DFT results

| compound | symmetry | system | theory | remark | result |
|---|---|---|---|---|---|
| SrSn₃ | R3̄m | dilute Cu dopant | r2SCAN meta-GGA | it replaces Sn; with a chemical potential of 0.0 eV for the replaced atom | enthalpy of solution from the pure element 0.65 eV |
| La₁₀Si₈O₃ | P6/mmm | dilute O-site N (N_O) | r2SCAN meta-GGA | with a chemical potential of -5.82 eV for the replaced atom | enthalpy of solution from the pure element -2.88 eV |
| orthorhombic dinickel silicide | - | dilute Rh dopant | r2SCAN meta-GGA | it replaces Ni; with a chemical potential of -0.64 eV for the replaced atom | enthalpy of solution from the pure element -1.03 eV |
| ZrCuSiP | P4/nmm | dilute Mo dopant | r2SCAN meta-GGA | it replaces Zr; with a chemical potential of -2.56 eV for the replaced atom | enthalpy of solution from the pure element 0.33 eV |
| BaIr2Al9 | P6/mmm | dilute Si solute | r2SCAN meta-GGA | it replaces Al; with a chemical potential of -0.39 eV for the replaced atom | enthalpy of solution from the pure element 0.18 eV |
| MnCoGe | Pnma | dilute Zr dopant | r2SCAN meta-GGA | it replaces Mn; with a chemical potential of -0.31 eV for the replaced atom | enthalpy of solution from the pure element -1.14 eV |
| dhcp lanthanum | P6₃/mmc | dilute Si dopant | r2SCAN meta-GGA | it replaces La | enthalpy of solution from the pure element -0.99 eV; dissolution enthalpy under solute-saturated conditions 0.82 eV; volume change ΔV -46.5 Å³ per solute atom |
| Sn₃Ge | P4̄m2 | dilute Ti dopant | r2SCAN meta-GGA | it replaces Sn; with a chemical potential of 0.0 eV for the replaced atom | enthalpy of solution from the pure element 1.16 eV |
| Ti₃SiN₂ | P6₃/mmc | dilute Ga dopant | r2SCAN meta-GGA | it replaces Si; with a chemical potential of -0.39 eV for the replaced atom | enthalpy of solution from the pure element -0.54 eV |
| NiRhP | P4/nmm | dilute Sr dopant | r2SCAN meta-GGA | it replaces Rh; with a chemical potential of -1.05 eV for the replaced atom | enthalpy of solution from the pure element 2.06 eV |
| L12 Mn₃Ge | Pm3̄m | dilute Ca dopant | r2SCAN meta-GGA | it replaces Mn; with a chemical potential of -0.05 eV for the replaced atom | enthalpy of solution from the pure element 1.56 eV |
| Rh (rhodium) | - | dilute Mo dopant | r2SCAN meta-GGA | it replaces Rh | enthalpy of solution from the pure element -1.01 eV; dissolution enthalpy under solute-saturated conditions 0.23 eV; volume change ΔV 1.5 Å³ per solute atom; strongest solute–vacancy binding energy among neighboring sites -0.11 eV |
| CaAg₂Ge₂ | I4/mmm | dilute P dopant | r2SCAN meta-GGA | it replaces Ge; with a chemical potential of -0.09 eV for the replaced atom | enthalpy of solution from the pure element -0.60 eV |
| Cr₅Ge₃ | I4/mcm | dilute In dopant | r2SCAN meta-GGA | it replaces Ge; with a chemical potential of -0.03 eV for the replaced atom | enthalpy of solution from the pure element 0.65 eV |
| Pt5Se4 | P21/c | dilute Cu solute | r2SCAN meta-GGA | it replaces Pt; with a chemical potential of -0.21 eV for the replaced atom | enthalpy of solution from the pure element 0.52 eV |
| BaIn₄ | I4/mmm | dilute Y dopant | r2SCAN meta-GGA | it replaces Ba; with a chemical potential of -2.51 eV for the replaced atom | enthalpy of solution from the pure element -0.59 eV |